Calculated properties

Crystal	Symmetry	System	experimental value	Functional	Result
monoclinic Ga5InPAs5	Pm, monoclinic	neutral Ga vacancy (V_Ga) (site 2 of 5), 24-atom cell	-	HSE06	calculated maximum bandgap in the neighbourhood of the Fermi energy 0.947 eV; calculated gap between the highest occupied and lowest unoccupied levels 0.000 eV
orthorhombic Mg5SSe4	Immm, orthorhombic	-	-	HSE06	calculated maximum bandgap in the neighbourhood of the Fermi energy 2.691 eV; calculated gap between the highest occupied and lowest unoccupied levels 2.691 eV
Y2MnSe4	I41/amd	S substituting for Se, 1 in 16	-	HSE06	calculated maximum bandgap in the neighbourhood of the Fermi energy 1.680 eV; calculated gap between the highest occupied and lowest unoccupied levels 1.680 eV; M_tot per cell 20 μB; largest on-site spin moment 4.594 μB
1T-titanium disulphide	-	-	optical gap = 0.7 eV (C6 (CdI2 type), 298 K, near-stoichiometric, slightly Ti-rich)	HLE17	calculated maximum bandgap in the neighbourhood of the Fermi energy 0.242 eV; calculated gap between the highest occupied and lowest unoccupied levels 0.242 eV